According to rev-vdW-DF2, the band of the O-H stretch of weakly hydrogen-bonded OH bonded to Si (one mode per cell) at the reacting site before the step O-Hf(C5H5)(NMe2)(OH)* + H2O → O-Hf(C5H5)(OH)2* + HNMe2 (earlier: HfCp(NMe2)3 binds at O-H and loses NMe2 as HNMe2, then H2O replaces the grafted group's NMe2 with OH, releasing HNMe2) on α-cristobalite SiO2(101) with 4.9 single silanols per nm² (1.6 nm² cell) (remark: not checked against measurements) has an IR band intensity per simulation cell (electric field along the surface normal) of 130 km/mol.
According to rev-vdW-DF2, the band of the Si-N stretch of NH2 bonded to Si (2 modes per cell) at the reacting site before the step N-H* + SiMe2(NMe2)2 → N-SiMe(NMe2)2* + CH4 on (0001)-oriented β-Si$_{3}$N$_{4}$ with 6.0 NH$_{2}$ and 6.0 NH surface species per nm² (cell area 1.5 nm²) (remark: not checked against measurements) has an IR band intensity per simulation cell (electric field along the surface normal) of 39 km/mol.
At the rev-vdW-DF2 level, the band of the antisymmetric C-H stretch of CH3 bonded to Si (2 modes per cell) at the reacting site after the step SiH3CH3(g) → SiH3* + CH3* (at two bonded surface atoms (bare Si and bare Si)) on otherwise H-covered Si(110) (1.3 nm² cell) (remark: not checked against measurements; the product may have lower forms) shows an IR band intensity per simulation cell (electric field along the surface normal) of 0.0 km/mol.